First-principles data

Calculations on neutral As_i in Ba2GaAsP (Pmmn) (30-atom cell) with SCAN+rVV10 yield a density of states within about 0.4 eV of the Fermi level of 0.311 states/eV per atom.

Calculations on Ti3Nb3Si4 (Amm2) with HSE06 yield a density of states within about 0.4 eV of the Fermi level of 0.259 states/eV per atom.

Calculations on Si_Al in Zr6RhAl2 (P-62m) (1 in 6) with HSE06 yield a density of states within about 0.4 eV of the Fermi level of 0.764 states/eV per atom.

Calculations on gamma-Ti3O5 with GFN1-xTB (tight binding) yield a density of states within about 0.4 eV of the Fermi level of 1.374 states/eV per atom.

Calculations on neutral Vac_N in Y4CNS2 (P-3m1) (32-atom cell) with LDA yield a density of states within about 0.4 eV of the Fermi level of 0.301 states/eV per atom.

With HSE06, we obtain for Ge substituting for Ga in ScZn2Ga (P4/mmm) (25% Ge) a density of states within about 0.4 eV of the Fermi level of 0.368 states/eV per atom.

Calculations on a neutral Ti-on-V antisite (site 2 of 2) in TiV2MoN4 (P3m1) (32-atom cell) with PBEsol yield a density of states within about 0.4 eV of the Fermi level of 0.430 states/eV per atom.

With r2SCAN, we obtain for Au_Pd (5-fold site) in Sr3Pd4Sn7 (P-1) (1 in 8) a density of states within about 0.4 eV of the Fermi level of 0.419 states/eV per atom.

With r2SCAN, we obtain for Cd_Hg in Cu2HgSnSTe3 (Cm) (1 in 4) a density of states within about 0.4 eV of the Fermi level of 0.127 states/eV per atom.

With r2SCAN, we obtain for neutral Vac_Al (5-fold site) in SrMgAgAl2 (Imm2) (25-atom cell) a density of states within about 0.4 eV of the Fermi level of 0.486 states/eV per atom.

Calculations on delta-WN (P-6m2) with HSE06 yield a density of states within about 0.4 eV of the Fermi level of 0.424 states/eV per atom.

With r2SCAN, we obtain for NbMo3WAl (Cm) a density of states within about 0.4 eV of the Fermi level of 0.671 states/eV per atom and an energy of mixing from Mo4WAl and Nb4WAl in the C2/m structure of -4.454 meV/atom.

Calculations on orthorhombic TbCoO3 with PBEsol yield a density of states within about 0.4 eV of the Fermi level of 1.360 states/eV per atom, a spin polarisation near the Fermi level of -71.46 % and a largest spin moment on one atom of 5.962 μB.

With v2-sregTM, we obtain for D022 TaAl3 (I4/mmm) a density of states within about 0.4 eV of the Fermi level of 0.179 states/eV per atom.

With BEEF-vdW, we obtain for neutral Vac_Ag (12-fold site) in Mg5HfAg4 (P4/mmm) (40-atom cell) a density of states within about 0.4 eV of the Fermi level of 0.472 states/eV per atom.

With r2SCAN, we obtain for La_V in 1T-VSe2 (1 in 9) a density of states within about 0.4 eV of the Fermi level of 0.549 states/eV per atom, a spin polarisation near the Fermi level of 65.00 %, a net spin moment of the cell of 8.008 μB and a largest spin moment on one atom of 1.558 μB.

Calculations on O_N (site 2 of 2) in Nb8CN3 (P-3m1) (1 in 12) with PBEsol yield a density of states within about 0.4 eV of the Fermi level of 0.429 states/eV per atom.

With SOGGA, we obtain for Al_Ga in LaRh2GaGe (I4mm) (1 in 5) a density of states within about 0.4 eV of the Fermi level of 0.508 states/eV per atom.

With LDA, we obtain for BiSbAs2 (R3m) a density of states within about 0.4 eV of the Fermi level of 0.226 states/eV per atom.

With PBEsol, we obtain for Cu substituting for Ru (next to 6 Ru and 8 V) in V2Ru3Zn (P4/mmm) (1 in 12) a density of states within about 0.4 eV of the Fermi level of 0.562 states/eV per atom.

With MVS, we obtain for neutral Sc_V in ScV2B6 (P6/mmm) (27-atom cell) a density of states within about 0.4 eV of the Fermi level of 0.238 states/eV per atom.

With r2SCAN, we obtain for Ba3Ga5 (P6_3/mmc) a density of states within about 0.4 eV of the Fermi level of 0.407 states/eV per atom.

Calculations on Ge_Pt in L12 Pt3Al (1 in 24) with HSE06 yield a density of states within about 0.4 eV of the Fermi level of 0.328 states/eV per atom.

With PBEsol, we obtain for Fe7Al (I4/mmm) a density of states within about 0.4 eV of the Fermi level of 1.000 states/eV per atom, a spin polarisation near the Fermi level of 13.33 % and a largest spin moment on one atom of 2.270 μB.

Calculations on TlAuSe (C2/m) with r2SCAN yield a density of states within about 0.4 eV of the Fermi level of 0.083 states/eV per atom.

With TM, we obtain for Br_Sn in alpha-Sn (Fd-3m) (1 in 32) a density of states within about 0.4 eV of the Fermi level of 0.170 states/eV per atom.

With HSE06, we obtain for neutral Vac_In in La2Zn2In (P4/mbm) (30-atom cell) a density of states within about 0.4 eV of the Fermi level of 0.673 states/eV per atom.

Calculations on Ge substituting for Sn (site 4 of 4) in SrMg2Sn4 (P-1) (1 in 16) with AM05 yield a density of states within about 0.4 eV of the Fermi level of 0.400 states/eV per atom.

With BLYP, we obtain for FeNi6 (I4/mmm) a density of states within about 0.4 eV of the Fermi level of 1.257 states/eV per atom, a spin polarisation near the Fermi level of -60.45 % and a largest spin moment on one atom of 2.520 μB.

Calculations on P_Te in Hf6NiTe2 (P31m) (1 in 6) with AM05 yield a density of states within about 0.4 eV of the Fermi level of 0.644 states/eV per atom.

Calculations on a neutral In vacancy (12-fold site) in Y3PdIn5 (P31m) (27-atom cell) with mBEEF yield a density of states within about 0.4 eV of the Fermi level of 0.380 states/eV per atom.

Calculations on CaPd4Al6 (P-6m2) with TM yield a density of states within about 0.4 eV of the Fermi level of 0.353 states/eV per atom.